{"formula": "gas-phase dissociative ionization e⁻ + ZnEt2(NMe3) → ZnEt2 + NMe3⁺ + 2 e⁻", "xc": "ωB97M-V//ωB97X-D3(BJ)", "remark": "not checked against measurements", "thermochemical threshold energy at 0 K [eV]": 8.17}
{"formula": "NiAl(110) with 1.1 Cl per nm² on its terrace", "case": "etch step *NiCl + *Cl → NiCl2(g) (the Ni is an adatom, and takes Cl from the terrace), 0.92 nm² cell", "xc": "rev-vdW-DF2//r²SCAN+rVV10", "remark": "not checked against measurements; a structure isn't fully relaxed", "reaction energy (to the adsorbed products, before desorption) [eV]": -0.06}
{"formula": "HfI4 adsorbed on bare Co(0001)", "case": "coverage 1.19 per nm², intact", "xc": "vdW-DF2", "remark": "the same calculation in r2SCAN+rVV10 missed its lab check", "adsorption energy (negative if bound) [eV]": -1.85}
{"formula": "fluorite ceria", "case": "silicon in an interstitial position", "xc": "DD-RSH-CAM", "remark": "r2SCAN misplaces the host's 4f levels; a lower state may be missing; this method missed its lab check", "transition level above valence band (+4/+3) [eV]": 3.30, "transition level below conduction band (+4/+3) [eV]": 1.84, "transition level above valence band (+3/+2) [eV]": 3.88, "transition level below conduction band (+3/+2) [eV]": 1.25}
{"formula": "amorphous InGaZnO4", "case": "In atom (with a share of the trapped electrons; neighbours O at 2.14 and 2.33 Å; nearest metal Zn at 3.24 Å; 2.86 Å from the defect) at interstitial H (charge -1; as a hydroxyl; nearest metals Ga at 2.3 Å, In at 2.8 Å, In at 2.9 Å, In at 3.2 Å and In at 3.3 Å)", "xc": "DFT (r2SCAN)", "remark": "a learned potential made the glass; it may ionize in a larger cell; metals trap two of the electrons, and in HSE06 such forms are almost never as stable as charge +1", "gain of s electrons in the atom's sphere (relative to the same atom without the defect)": 0.37}
{"formula": "bare Mo(110)", "case": "surface Mo atom (bonded to 10 Mo, and to Cl of the adsorbate; level with the adsorbate-free surface's top heavy atom; one of 9 alike) beside reacted SnCl4 (split into Sn (on Mo) and 4 × Cl (on Mo)), coverage 0.89 per nm²", "xc": "PBEsol ΔSCF on r²SCAN+rVV10 geometries", "remark": "its lab check passed, but had no case like this; other products may be lower", "core-level Mo 3d5/2 binding energy (from the Fermi level, calibrated to one measured line) [eV]": 227.72, "core-level Mo 3d5/2 binding-energy shift (relative to the substrate's own line) [eV]": -0.17}
{"formula": "the gas-phase reaction Ca(OEt)2 → Ca(OH)(OEt) + C2H4", "xc": "CCSD(T)//PBE0-D3(BJ)", "remark": "not checked against measurements", "reaction enthalpy at 298 K [kJ/mol]": 52.3}
{"formula": "amorphous SiO₂ with 4.1 OH/nm²", "case": "reaction [C2H3O2]* + MoCl5 → Cl* + [C2H3O2]MoCl4 at a full inhibitor layer of acetic acid (bound by AcOH + OH* → C2H3O2* + H2O; 3.4 per nm²), 1.45 nm² surface unit cell", "xc": "r²SCAN+rVV10", "remark": "not checked against measurements; from a constrained structure, not a true saddle; one patch of a glass that a learned potential made; the slab has a lower form", "transition-state energy (relative to the separated reactants) [eV]": 0.59, "activation barrier (from the adsorbed state) [eV]": 1.77}
{"formula": "an isolated pair of neutral Si and Os atoms", "case": "lowest electronic state found, spin-unrestricted", "xc": "scalar-relativistic r²SCAN", "expectation value of S² (0.25 Å apart)": 0.00, "expectation value of S² (0.3 Å apart)": 2.01, "expectation value of S² (0.35 Å apart)": 2.01, "expectation value of S² (0.4 Å apart)": 0.00, "expectation value of S² (0.45 Å apart)": 0.00, "expectation value of S² (0.5 Å apart)": 0.00}
{"formula": "Si (silicon)", "sg": "Fd3̄m", "case": "fully relaxed (001)[100] shear deformation", "xc": "DFT (r2SCAN)", "remark": "past the first instability in r2SCAN", "lowest phonon frequency (over a small supercell's wavevectors without the translations, negative if imaginary, at 24.5% shear strain) [THz]": 3.75}
{"formula": "missing silicon atom near the interface of pseudomorphic Si₀.₇₅Ge₀.₂₅ on Si(001)", "case": "7.5 Å into the Si from interface 1, at a site bonded to 4 Si, Fermi level at the VBM of Si0.75Ge0.25, against Si", "xc": "HISS", "remark": "one site in one model; not checked against measurements", "formation energy (charge +2) [eV]": 4.74, "formation energy (charge +1) [eV]": 4.65, "formation energy (charge 0) [eV]": 4.84, "formation energy (charge -1) [eV]": 5.45, "formation energy (charge -2) [eV]": 6.39}
{"formula": "Ge–Si bond cleavage in GeH(OH)₂-SiH₃ (a cluster model of SiGe) by OH⁻ in aqueous solution", "case": "3 additional explicit water molecules, 1 M etchant, associative mechanism", "xc": "r²SCAN-D4/SMD//B3LYP-D4", "remark": "this method missed its lab check; the change with temperature is unreliable; ωB97M-V's barriers for Ge and SiGe are far above those from measured etch rates", "log10 of the Eyring rate per bond in s⁻¹ (80 °C, 1 mol/L of etchant)": -0.4}